DFT results

(010) β-Ga₂O₃ hydroxylated to 5.8 bridging and 5.8 terminal OH/nm², surface O atom (bonded to 2 H and Ga; donating an H bond to Br; 0.2 Å below the adsorbate-free surface's top heavy atom) beside reacted HBr (split into Br (on Ga) and H (on O)), adsorption density 0.73 nm⁻²; PBEsol ΔSCF on r2SCAN+rVV10 geometries (remark: its lab check passed, but had no case like this; other products may be lower); O 1s binding energy (referenced to the vacuum level of the adsorbate-free surface, calibrated to one measured line) 539.14 eV; O 1s chemical shift referenced to the substrate's own O 1s line 3.37 eV
*CH₃N(CH₂)CH₃ → *CH₃N(CH₂)CH₂ + *H on NiAl(100) (Al-terminated); harmonic transition-state theory on RPBE//rev-vdW-DF2; log10(k1/s⁻¹), forward step, T = 200 °C 1.1; log10(k1/s⁻¹), forward step, T = 300 °C 3.1; log10(k1/s⁻¹), forward step, T = 400 °C 4.5; log₁₀(k_−1/s⁻¹), reverse step, per site with θ = 1 for each reacting adsorbate, T = 300 °C -2.2
BN [#216], boron-on-nitrogen antisite, +1 charge state, S = 1/2, symmetry close to Cs; DD-PBE0 on HSE06 geometries (remark: the ground state is unsure); combined contribution of all boron atoms to the net spin magnetisation 0.73 electrons; combined contribution of all nitrogen atoms to the net spin magnetisation 0.27 electrons
rutile O₂Sn, indium–antimony complex (In_Sn–Sb_Sn), energetically preferred configuration in each charge state; DFT-r2SCAN (remark: not checked against measurements); V_rel (q = 0) 1.2 Å^3; strain derivative of the formation energy in charge state 0 under tensile biaxial strain in the (001) plane -14 meV/%; slope of defect formation energy vs. axial tensile strain, uniaxial stress in the [100] direction, q = 0 -3 meV/%
solid Gd(hmds)(C5Me5)2, molecular solid, space group: P3̄, formula units per primitive cell: 6, packing: hypothetical, from the La analog; rev-vdW-DF2; dens. 1.423 g cm⁻³; lattice constant a 17.430 Å; lattice constant c 15.647 Å
RhSi [#62], zirconium substitutional on silicon, chemical-potential range limited by precipitation of the pure elements or by vacancies forming spontaneously, without other compounds as competing phases; optB86b-vdW on r2SCAN geometries (remark: not checked against measurements); defect formation energy of dissolved Zr, Rh-rich chemical potentials, bulk Zr reference -0.22 eV; defect formation energy of dissolved Zr, Si-rich chemical potentials, bulk Zr reference 1.35 eV
CSi [#186], substitutional O on the C site at the Si core of the vacancy Frank partial, 4H polytype, b = 1/4[0001], line direction ⟨11-20⟩, fault plane (0001), lowest-energy core found, one defect every 12.3 Å along the line; DFT-r2SCAN; nearest-neighbor distance of O at the dislocation core, charge state 0 1.76 angstrom; Löwdin Q(O), core site, charge state 0 -0.71 e; distance from the dislocation core center to the most stable site, q = 0 4.4 angstrom; excess Voronoi cell volume in the defect-free core at its preferred segregation site (charge state 0) -5.5 %
the reaction MoCl4* → MoCl3* + Cl* on Si-terminated tetragonal MoSi2(112) precovered with 8.1 Cl per nm², 1.24 nm² cell; harmonic transition-state theory on optB88-vdW//rev-vdW-DF2 (remark: the same calculation in rev-vdW-DF2 missed its lab check on clean surfaces' barriers; the surface itself rearranges; the layer has a lower arrangement that the search missed; may include a further rebuilding of the surface; no saddle, and the path may rise further; may be too fast, as any rise to the separated fragments isn't counted); log10(k1/s⁻¹), forward step, T = 200 °C -11.4; log10(k1/s⁻¹), forward step, T = 300 °C -7.8; log10(k1/s⁻¹), forward step, T = 400 °C -5.2
Pd3Si-terminated Fe2P-type Pd2Si(0001) / 7.4 F atoms per nm² / Pd3Si2-terminated Fe2P-type Pd2Si(0001) junction, layers from bottom to top, close-packed rows in parallel, the two leads related by a twin; DFT-r2SCAN (remark: this method missed its lab check; an idealized interface; the parted faces rebuild; a lower structure may exist); W_sep (weakest cleavage plane) 1.60 J/m2
H2O impurity (one molecule, intact or as two OH) in amorphous 2:1:2 In-Ga-Zn oxide, at a site beside a void where it rests at charge 0 as two hydroxyls, with O bonded to Ga at 1.85 Å, Zn at 1.97 Å, and O bonded to Zn at 2.01 Å, In at 2.13 Å; HISS (remark: a learned potential made the glass; not checked against measurements, and a related check on crystals missed; one site in one model); relative energy of the two-OH form (intact molecule taken as zero) -0.38 eV
diffusion of the interstitial N along the coincidence interface of tetragonal MoSi2(110) with Si-terminated 3C-SiC(111), matched at 4:9 surface cells, rotated by 0.1°, SiC strained by -2% and -2.3%; DFT-PBEsol (remark: the same calculation in r2SCAN missed its lab check; an idealized interface); defect segregation energy, E_seg, from the MoSi₂ bulk to the boundary (negative for attraction) -4.17 eV
AlN(101̄0) fully covered with Al–NH₂ and N–H groups (one adsorbate per top-layer Al or N), band of the Al-N stretch of NH2 bonded to Al (one mode per cell) at the reacting site after the step N-H* + SiMe3(NMe2) → N-SiMe3* + HNMe2, supercell cross-section 0.9 nm²; rev-vdW-DF2 (remark: not checked against measurements; the product may have lower forms); infrared intensity I⊥ (per cell, field perpendicular to the surface plane) 19 km/mol
CH₂CCHCCH* → CH₂CCHC* + CH* on the Sc/Si-terminated ScSi(010) surface (lattice parameters c < a < b); harmonic transition-state theory on optB88-vdW//rev-vdW-DF2 (remark: the same calculation in rev-vdW-DF2 missed its lab check on barriers); log10(k1/s⁻¹), forward step, T = 200 °C 2.0; log10(k1/s⁻¹), forward step, T = 300 °C 3.9; log10(k1/s⁻¹), forward step, T = 400 °C 5.3; log₁₀(k_−1/s⁻¹), reverse step, per site with θ = 1 for each reacting adsorbate, T = 300 °C 6.1; log10 of the fraction of gas-phase collisions with the surface that lead to reaction at 300 °C 0.0
the reaction Cu(Me-amd)* → Cu* + Me-amd* on Al-terminated θ-CuAl2(001), Me-amd: N,N'-dimethylacetamidinate; harmonic transition-state theory on r2SCAN+rVV10//rev-vdW-DF2 (remark: the same calculation in rev-vdW-DF2 missed its lab check on barriers; the saddle has no imaginary mode on a rigid slab); log10(k1/s⁻¹), forward step, T = 200 °C 8.6; log10(k1/s⁻¹), forward step, T = 300 °C 9.2; log10(k1/s⁻¹), forward step, T = 400 °C 9.7
IrAl [Pm-3m], randomly placed interstitial N atoms, 2.8 per 100 lattice sites, begun on the site that a learned potential chose; r2SCAN on PBEsol geometries (remark: the interstitials may not be on their most stable site; many interstitials left their starting site); change in energy per interstitial if begun instead on the site that a DFT search chose -0.04 eV
amorphous indium gallium zinc oxide with an atomic ratio of In:Ga:Zn = 2:1:1, Ga atom (bonded to 4 O at 1.83 to 1.92 Å), defect-free, melt-quenched sample 8; DFT-r2SCAN (remark: such values missed their lab check; a learned potential made the glass); C_Q (e²qQ/h) of ⁷¹Ga 16.3 MHz; EFG tensor asymmetry 0.25